| Compound | Space group | Functional | Result |
|---|---|---|---|
| hexagonal Hf$_{2}$GeSb | P6$_{3}$/mmc, hexagonal | r²SCAN | nearest-neighbour Hf–Ge distance 2.69 Å; nearest-neighbour Hf–Sb distance 2.92 Å |
| Eu4CmO(BO3)3 | Cm | r²SCAN | nearest-neighbour B–O distance 1.38 Å; nearest-neighbour distance d(Cm–O) 2.31 Å; nearest-neighbour Eu–O distance 2.44 Å |
| NbPt9Zn2 | P4/mmm | r²SCAN | nearest-neighbour Pt–Zn distance 2.71 Å; minimum Pt–Pt interatomic distance 2.76 Å; nearest-neighbour Nb–Pt distance 2.77 Å |
| rhombohedral Sr$_{2}$Mg$_{2}$Ni$_{15}$ | R-3m, rhombohedral | r²SCAN | minimum Ni–Ni interatomic distance 2.40 Å; minimum Mg–Mg interatomic distance 2.55 Å; nearest-neighbour Sr–Ni distance 3.00 Å |
| monoclinic Rb$_{2}$HgU$_{3}$S$_{8}$ | Cm, monoclinic | r2SCAN+rVV10 | nearest-neighbour U–S distance 2.59 Å; nearest-neighbour Hg–S distance 2.97 Å; nearest-neighbour Rb–S distance 3.25 Å |
| monoclinic C$_{8}$H$_{3}$Cl$_{2}$FN$_{2}$ | P2$_{1}$/c, monoclinic | r2SCAN+rVV10 | nearest-neighbour C–H distance 1.08 Å; nearest-neighbour C–N distance 1.30 Å; nearest-neighbour C–F distance 1.34 Å; minimum C–C interatomic distance 1.37 Å; nearest-neighbour C–Cl distance 1.72 Å |
| C6H6N4O3Pb | P21/c | r2SCAN+rVV10 | nearest-neighbour O–H distance 0.99 Å; nearest-neighbour C–H distance 1.08 Å; minimum N–N interatomic distance 1.18 Å; nearest-neighbour C–O distance 1.26 Å; nearest-neighbour C–N distance 1.34 Å; minimum C–C interatomic distance 1.38 Å |
| Sr8Bi5S | I-4 | r2SCAN+rVV10 | nearest-neighbour Sr–S distance 3.13 Å; nearest-neighbour Sr–Bi distance 3.31 Å |
| trigonal KCdAcBr$_{6}$ | P-31c, trigonal | r2SCAN+rVV10 | nearest-neighbour Cd–Br distance 2.79 Å; nearest-neighbour Ac–Br distance 3.04 Å; nearest-neighbour K–Br distance 3.23 Å |
| monoclinic Ag$_{4}$Au$_{3}$Zn | C2/m, monoclinic | r²SCAN | nearest-neighbour Ag–Zn distance 2.79 Å; minimum Ag–Ag interatomic distance 2.85 Å; minimum Au–Au interatomic distance 2.85 Å; nearest-neighbour Au–Zn distance 2.86 Å |
| hexagonal Ti$_{6}$PtBi$_{2}$ | P-62m, hexagonal | r²SCAN | nearest-neighbour Ti–Pt distance 2.55 Å; nearest-neighbour Ti–Bi distance 2.87 Å |
| tetragonal RhCu$_{2}$Zn | I-4m2, tetragonal | r²SCAN | minimum Cu–Cu interatomic distance 2.56 Å; nearest-neighbour Rh–Cu distance 2.56 Å; nearest-neighbour Rh–Zn distance 2.56 Å |
| monoclinic NaMn$_{6}$(P$_{3}$O$_{10}$)(P$_{2}$O$_{7}$)$_{2}$ | P2$_{1}$/m, monoclinic | r2SCAN+U | nearest-neighbour P–O distance 1.50 Å; nearest-neighbour Mn–O distance 2.09 Å; nearest-neighbour Na–O distance 2.35 Å |
| monoclinic Li$_{2}$Ba$_{2}$UN$_{4}$ | C2/m, monoclinic | r²SCAN | nearest-neighbour Li–N distance 1.97 Å; nearest-neighbour U–N distance 2.12 Å; nearest-neighbour Li–Ba distance 2.82 Å |
| hexagonal BaMnO$_{3}$ | P-6m2, hexagonal | r2SCAN+U | nearest-neighbour Mn–O distance 1.89 Å; nearest-neighbour Ba–O distance 2.83 Å |
| rhombohedral CeCdPN | R-3m, rhombohedral | r²SCAN | nearest-neighbour Ce–N distance 2.19 Å; nearest-neighbour Cd–P distance 2.53 Å |
| monoclinic Ba$_{4}$PdP | C2/m, monoclinic | r2SCAN+rVV10 | nearest-neighbour Ba–P distance 3.14 Å; nearest-neighbour Ba–Pd distance 3.14 Å |
| monoclinic Sr$_{2}$Ag$_{4}$Zn | P2$_{1}$/m, monoclinic | r²SCAN | nearest-neighbour Ag–Zn distance 2.64 Å; nearest-neighbour Sr–Ag distance 3.15 Å |
| CrRuO4 | I41md | r2SCAN+U | nearest-neighbour Ru–O distance 1.91 Å; nearest-neighbour Cr–O distance 1.93 Å |
| tetragonal K$_{3}$TcH$_{8}$ | I-42m, tetragonal | r²SCAN | nearest-neighbour Tc–H distance 1.68 Å; nearest-neighbour K–H distance 2.62 Å |
| orthorhombic TlAuUS$_{3}$ | Cmcm, orthorhombic | r2SCAN+rVV10 | nearest-neighbour Au–S distance 2.35 Å; nearest-neighbour U–S distance 2.70 Å; nearest-neighbour Tl–S distance 3.15 Å |
| monoclinic La$_{2}$CoF$_{8}$ | C2/m, monoclinic | r2SCAN+U | nearest-neighbour Co–F distance 1.95 Å; nearest-neighbour La–F distance 2.26 Å |
| orthorhombic AgPoBr$_{4}$ | Cccm, orthorhombic | r2SCAN+rVV10 | nearest-neighbour Po–Br distance 2.77 Å; nearest-neighbour Ag–Br distance 2.87 Å |
| C5H10N2O8Zn | P-1 | r2SCAN+rVV10 | nearest-neighbour H–O distance 0.98 Å; nearest-neighbour N–H distance 1.03 Å; nearest-neighbour H–C distance 1.08 Å; nearest-neighbour C–O distance 1.24 Å; minimum N–N interatomic distance 1.32 Å; nearest-neighbour N–C distance 1.34 Å |
| monoclinic Rb$_{3}$Ag$_{2}$CoF$_{9}$ | C2/m, monoclinic | r2SCAN+U | nearest-neighbour Co–F distance 1.92 Å; nearest-neighbour Ag–F distance 2.19 Å; nearest-neighbour Rb–F distance 2.95 Å |
| cubic La$_{4}$RuIn$_{12}$ | Im-3m, cubic | r²SCAN | nearest-neighbour Ru–In distance 2.68 Å; minimum In–In interatomic distance 3.19 Å; nearest-neighbour La–In distance 3.39 Å |
| MgPd8P2 | C2/m | r²SCAN | nearest-neighbour Pd–P distance 2.32 Å; nearest-neighbour Mg–Pd distance 2.66 Å |
| tetragonal NdRuSi$_{3}$ | I4mm, tetragonal | r²SCAN | nearest-neighbour Ru–Si distance 2.34 Å; nearest-neighbour Nd–Si distance 3.08 Å |
| cubic Y$_{6}$ScSe$_{8}$ | Fm-3m, cubic | r2SCAN+rVV10 | nearest-neighbour Sc–Se distance 2.79 Å; nearest-neighbour Y–Se distance 2.85 Å |
| orthorhombic CsK$_{2}$Sn$_{2}$Cl$_{7}$ | Imm2, orthorhombic | r2SCAN+rVV10 | nearest-neighbour Sn–Cl distance 2.51 Å; nearest-neighbour K–Cl distance 2.91 Å; nearest-neighbour Cs–Cl distance 3.70 Å |
| Ti3PdN | Cmcm | r²SCAN | nearest-neighbour Ti–N distance 2.07 Å; nearest-neighbour Ti–Pd distance 2.64 Å |
| monoclinic CaAu$_{2}$Ga$_{3}$ | C2/m, monoclinic | r²SCAN | minimum Ga–Ga interatomic distance 2.42 Å; nearest-neighbour Au–Ga distance 2.57 Å; nearest-neighbour Ca–Ga distance 3.08 Å |